DFT results

We ran r2SCAN+rVV10 shifted to the HSE06 gap on In2SnBr2Cl2 (C2/m) and found that its refractive index at 589 nm (along b) is 2.53, its refractive index at 589 nm (at 11° from c) is 2.65 and its refractive index at 589 nm (at 14° from a) is 2.92.

We ran r2SCAN shifted to the HSE06 gap on Rb2Mo3O9(SeO3) (P63) and found that its refractive index at 589 nm (across c) is 2.17 and its refractive index at 589 nm (along c) is 2.11.

When Sr3SmRhO6 (R-3c) is calculated with r2SCAN shifted to the HSE06 gap, the refractive index at 589 nm (across c) is 2.05 and the refractive index at 589 nm (along c) is 2.18.

When CsK2TlI4 (P2/m) is calculated with r2SCAN shifted to the HSE06 gap + spin-orbit coupling, the refractive index at 589 nm (nearly perpendicular to the bc plane) is 1.94, the refractive index at 589 nm (along b) is 1.95 and the refractive index at 589 nm (at 8° from c) is 1.96.

When TcH3C2O2Cl2 (P-1) is calculated with r2SCAN+rVV10 shifted to the HSE06 gap, the refractive index at 589 nm (at 55° from b) is 1.88, the refractive index at 589 nm (at 35° from b) is 2.12 and the refractive index at 589 nm (at 22° from a) is 2.44.

We ran r2SCAN+rVV10 shifted to the HSE06 gap on C6H8AgN3O2 (P21) and found that its refractive index at 589 nm (along b) is 1.65, its refractive index at 589 nm (at 13° from c) is 1.84 and its refractive index at 589 nm (at 27° from a) is 1.85.

We ran r2SCAN+rVV10 shifted to the HSE06 gap on Cs2Ag2ThS4 (C2/m) and found that its refractive index at 589 nm (nearly perpendicular to the ab plane) is 2.33, its refractive index at 589 nm (along b) is 2.45 and its refractive index at 589 nm (at 4° from a) is 2.50.

When C24H28N4O14 (P1) is calculated with r2SCAN+rVV10 shifted to the HSE06 gap, the refractive index at 589 nm (at 28° from b) is 1.56, the refractive index at 589 nm (at 37° from c) is 1.82 and the refractive index at 589 nm (at 48° from a) is 1.96.

We ran r2SCAN shifted to the HSE06 gap on NdCoH6 (R-3m) and found that its refractive index at 589 nm (across c) is 2.53 and its refractive index at 589 nm (along c) is 2.59.

When Na2PbMgO4 (P2/m) is calculated with r2SCAN shifted to the HSE06 gap, the refractive index at 589 nm (at 31° from c) is 1.91, the refractive index at 589 nm (along b) is 1.99 and the refractive index at 589 nm (at 13° from a) is 2.09.

When KTlPu2Cl8 (P2/m) is calculated with r2SCAN+rVV10 shifted to the HSE06 gap, the refractive index at 589 nm (at 36° from c) is 1.84, the refractive index at 589 nm (along b) is 1.85 and the refractive index at 589 nm (at 37° from a) is 1.85.

We ran r2SCAN+U shifted to the HSE06 gap on Sr2CoRhO5 (Cmc21) and found that its refractive index at 589 nm (along a) is 2.78, its refractive index at 589 nm (along b) is 3.24 and its refractive index at 589 nm (along c) is 2.53.

We ran r2SCAN shifted to the HSE06 gap on Li5PSe4F2 (Amm2) and found that its refractive index at 589 nm (along a) is 2.36, its refractive index at 589 nm (along b) is 2.23 and its refractive index at 589 nm (along c) is 2.21.

When Ca3AgHf3F20 (P63/m) is calculated with r2SCAN shifted to the HSE06 gap, the refractive index at 589 nm (across c) is 1.48 and the refractive index at 589 nm (along c) is 2.11.

We ran r2SCAN+U shifted to the HSE06 gap on YCr(PO4)2 (P-3m1) and found that its refractive index at 589 nm (across c) is 1.77 and its refractive index at 589 nm (along c) is 1.82.

We ran r2SCAN+rVV10 shifted to the HSE06 gap on Y3Ag3HfTe8 (R-3m) and found that its refractive index at 589 nm (across c) is 4.35 and its refractive index at 589 nm (along c) is 3.94.

We ran r2SCAN+rVV10 shifted to the HSE06 gap on Rb2SiSe4 (C2/m) and found that its refractive index at 589 nm (along b) is 2.11, its refractive index at 589 nm (at 11° from c) is 2.12 and its refractive index at 589 nm (at 21° from a) is 2.59.

When BaSrGdNbO6 (P-1) is calculated with r2SCAN shifted to the HSE06 gap, the refractive index at 589 nm (at 32° from b) is 2.08, the refractive index at 589 nm (at 11° from c) is 2.08 and the refractive index at 589 nm (at 30° from a) is 2.10.

When Ca2AgO2(AsO4) (Cmc21) is calculated with r2SCAN shifted to the HSE06 gap, the refractive index at 589 nm (along a) is 2.17, the refractive index at 589 nm (along b) is 1.71 and the refractive index at 589 nm (along c) is 2.15.

We ran r2SCAN+rVV10 shifted to the HSE06 gap on Rb3Pr2SmSe6 (C2/m) and found that its refractive index at 589 nm (perpendicular to the ab plane) is 2.32, its refractive index at 589 nm (along b) is 2.49 and its refractive index at 589 nm (along a) is 2.49.

When Li3CuS2 (Ibam) is calculated with r2SCAN shifted to the HSE06 gap, the refractive index at 589 nm (along a) is 2.19, the refractive index at 589 nm (along b) is 2.19 and the refractive index at 589 nm (along c) is 2.21.

We ran r2SCAN+rVV10 shifted to the HSE06 gap on C7H4O2SZn (C2/c) and found that its refractive index at 589 nm (nearly perpendicular to the ab plane) is 1.67, its refractive index at 589 nm (along b) is 2.01 and its refractive index at 589 nm (at 7° from a) is 2.05.

We ran r2SCAN+rVV10 shifted to the HSE06 gap on Na3PaSn2Se6 (C2/m) and found that its refractive index at 589 nm (perpendicular to the ab plane) is 2.74, its refractive index at 589 nm (along a) is 3.45 and its refractive index at 589 nm (along b) is 3.45.

When ScInGeBr6 (P312) is calculated with r2SCAN+rVV10 shifted to the HSE06 gap, the refractive index at 589 nm (across c) is 2.34 and the refractive index at 589 nm (along c) is 2.28.